First-principles data

Within GGA-PBEsol, Hf2TiNiSi8 (space group Pm, #6) is found to have an a-axis lattice constant of 6.959 Å, a lattice parameter b of 3.564 Å and a unit cell dimension c of 7.534 Å.

CrTaC2 (space group R-3m, #166) was studied in MACE-MPA-0 (machine-learned potential), where its lowest zone-center optical phonon frequency (negative if imaginary) equals 54.43 cm-1.

A substitutional As atom (AsSi) in BC8 Si (6.25% As doping) was studied in r²SCAN, where its calculated HOMO-LUMO gap equals 0.000 eV.

Al5SbP2As2 (space group P1) was studied in GGA-PBEsol, where its directionally averaged hole effective mass (harmonic mean) equals 0.411 m_e and its excess enthalpy over a mechanical mixture of Imm2 Al5P3As2 and Imm2 Al5Sb3As2 equals 13.24 meV/atom.

Within GGA-PBEsol, the (001) surface of Ga2Al2GeO8 (space group C2/m) (7.6 Å film) is found to have an ionization potential of 6.75 eV.

A neutral monovacancy (VC) in 3R graphite (C) (32-atom supercell, elemental reference states) was studied in SCC-DFTB+LJ (tight binding) (remark: doubtful: it includes the strain energy of another functional's geometry), where its formation energy equals 8.22 eV. In experiments on C (graphite, P63/mmc), the vacancy formation energy is 7 eV.

ZrTiS4 (space group Pc) was studied in GGA-PBE, where its mean nearest-neighbour (NN) distance of zirconium for a coordination number of 7 equals 2.621 Å.

The (001) surface of IrCo (space group C2/m) (4.3 Å film) was studied in RPBE, where its net magnetization equals 1.25 μB per atom.

Hf2SiGeO8 (space group Immm, #71) was studied in GGA-PBE (remark: doubtful: it includes the strain energy of another functional's geometry), where its excess enthalpy over a mechanical mixture of Cmmm HfSiO4 and Cmmm HfGeO4 equals 1.018 meV/atom.

Ge3C(11-20) surface (space group R3m, #160) (film thickness 5.4 Å) was studied in GGA-PBE, where its electronic DOS in a window of about ±0.2 eV centered on the Fermi energy equals 0.437 states/eV per atom.

InAlZnO4(11-20) surface (space group R3m, #160) (film thickness 4.9 Å) was studied in PBE+D3 (remark: doubtful: it includes the strain energy of another functional's geometry), where its surface energy γ equals 1.41 J m-2.

Within MACE-MPA-0 (machine-learned potential), a neutral missing Ga atom (VGa) in wurtzite GaP (Ga-rich limit, 36-atom supercell) is found to have a formation energy of 2.72 eV.

IrNi3Ge2Si2 (space group Pm, #6) was studied in GGA-PBE (remark: doubtful: it includes the strain energy of another functional's geometry), where its E_form equals -0.42 eV per atom.

N substituting for S (site 3 of 4) in Zn3Al2S6 (space group R3) (1 in 18) was studied in r²SCAN, where its substitution energy equals 2.81 eV.

NiRuSi4 (space group P4/mmm, #123) was studied in optB88-vdW, where its volume per atom equals 14.7 Å³/atom.

O on the F site (OF) in Li3FeF6 (space group P-31m, #162) (5.56% O doping) was studied in DFT-LDA (remark: doubtful), where its total spin moment per cell equals 12 μ_B and its maximum atom-resolved spin moment equals 4.090 μ_B.

Within GGA-PBEsol, CoPdNi(11-20) surface (space group P3m1, #156) (film thickness 5.2 Å) is found to have a mean nearest-neighbour distance of 2.385 Å, a slab thickness between the outermost nuclei of 4.114 Å and a shortest interatomic distance of 2.311 Å.

The (0001) surface of alpha-quartz SiO2 (space group P3121) (12.7 Å film) was studied in HSE, where its E_vac − E_CBM equals 4.16 eV. As measured, SiO2 (phase not stated) has an electron affinity of 0.9 eV.

orthorhombic CaH2(010) surface (film thickness 5.3 Å) was studied in DFT-LDA, where its ionization potential equals 4.71 eV.

Within GGA-PBEsol, Nb on the W site (NbW) in tetragonal WSi2 ((001)-oriented, in-plane biaxial strain of -2.4%, 1 of 9 sites doped) is found to have an electronic DOS in a window of about ±0.4 eV centered on the Fermi energy of 0.183 states/eV per atom.

Within PBE+D3(BJ), W3MoO8 (space group Imm2) is found to have a volume per atom of 11.5 Å³/atom.

Within r²SCAN, Fe on the Ga site (FeGa) (site 1 of 3) in Ga3Al2As5 (space group Cm, #8) (site fraction 1/9) is found to have a total spin moment per cell of 5 μ_B and a maximum atom-resolved spin moment of 3.601 μ_B.

Within PET-MAD-S 1.6+D3(BJ) (machine-learned potential), the (11-20) surface of NaHFCl (space group R3m) (6.1 Å film) is found to have a surface energy γ of 0.22 J m-2.

Within r²SCAN, Mo6C5 (space group C2/m, #12) is found to have a shortest interatomic distance of 1.976 Å.

Within PET-OMAD-S (machine-learned potential), L10 PtZn(110) surface (film thickness 14.2 Å) is found to have a surface energy γ of 1.70 J m-2.

Within HSE, the (010) surface of In3P2Sb (space group Imm2) (13.1 Å film) is found to have a calculated band gap of 1.01 eV.

A two-dimensional structure of ZrSeTe (space group P3m1, #156) (2L) was studied in DFT-LDA (remark: doubtful), where its work function Φ equals 5.25 eV.

HfSSe (space group P21/m) was studied in PBE+D3(BJ), where its directionally averaged hole effective mass (harmonic mean) equals 0.524 m_e.

F on the O site (FO) (site 2 of 6) in Hf3ZrO8 (space group Amm2, #38) (site fraction 1/16) was studied in GGA-PBEsol, where its a-axis lattice constant equals 3.563 Å, its lattice parameter b equals 7.152 Å, its unit cell dimension c equals 10.28 Å, its avg. dopant–NN distance (2 neighbors) equals 2.132 Å and its ΔV/V (per-atom volumes) equals 0.440 %.

HfZrO4 (space group P21/m, #11) was studied in GGA-PBEsol, where its shortest interatomic distance equals 2.059 Å.

Within DFT-LDA, Mn2Al5(100) surface (space group P4/mbm, #127) (film thickness 13.2 Å) is found to have an electronic DOS in a window of about ±0.2 eV centered on the Fermi energy of 0.550 states/eV per atom, a spin polarization around the Fermi energy of -25.47 % and a maximum atom-resolved spin moment of 3.218 μ_B.

Al3PAs2(11-20) surface (space group P3m1, #156) (film thickness 4.0 Å) was studied in GGA-PBE, where its E_vac − E_CBM equals 3.72 eV.